First-principles data

Bi2O2Se (space group I4/mmm) by DFT (PBE) => ρ_calc 9.18 g/cm^3, energy relative to the most stable decomposition products -27 meV/atom, cohesive energy (E_coh) 3.74 eV atom⁻¹
beta-Zn2V2O7 by r²SCAN+U => ρ_calc 4.30 g/cm^3, energy relative to the most stable decomposition products 22 meV/atom
BrF (space group Cc) by r²SCAN+rVV10 => ρ_calc 3.75 g/cm^3, energy relative to the most stable decomposition products 167 meV/atom, cohesive energy (E_coh) 1.66 eV atom⁻¹
ordered K0.75Na0.25NO3 (space group R3) by r²SCANh => ρ_calc 2.25 g/cm^3, energy relative to the most stable decomposition products 18 meV/atom
Rh2Cu5 (space group R-3m) by r2SCAN meta-GGA => ρ_calc 10.10 g/cm^3, energy relative to the most stable decomposition products 38 meV/atom, cohesive energy (E_coh) 4.30 eV atom⁻¹, N(E_F) 0.57 per eV per atom
CsLaO2 (space group P-3m1) by r²SCAN+rVV10 => ρ_calc 5.80 g/cm^3, energy relative to the most stable decomposition products 99 meV/atom, cohesive energy (E_coh) 5.45 eV atom⁻¹
elpasolite Rb2KCrF6 by r²SCAN+U => ρ_calc 3.65 g/cm^3, energy relative to the most stable decomposition products -38 meV/atom
InOCl (space group Pmmn) by vdW-DF3-opt2 => ρ_calc 4.70 g/cm^3, energy relative to the most stable decomposition products -4 meV/atom [experiment: density 4.64 g/cm³]